DFT results

antiperovskite Fe₃PdN / r2SCAN meta-GGA / mean net atomic charge of Fe from Bader analysis 0.78 e / mean net atomic charge of Pd from Bader analysis -0.77 e / mean net atomic charge of N from Bader analysis -1.56 e
marcasite FeS2 [Pnnm] / r2SCAN meta-GGA / mean net atomic charge of Fe from Bader analysis 0.80 e / mean net atomic charge of S from Bader analysis -0.40 e
La₂MnIr₂ [#71] / r2SCAN meta-GGA / mean net atomic charge of La from Bader analysis 1.38 e / mean net atomic charge of Mn from Bader analysis 0.41 e / mean net atomic charge of Ir from Bader analysis -1.58 e
VWMo [#12] / r2SCAN meta-GGA / mean net atomic charge of V from Bader analysis 0.75 e / mean net atomic charge of W from Bader analysis -0.53 e / mean net atomic charge of Mo from Bader analysis -0.22 e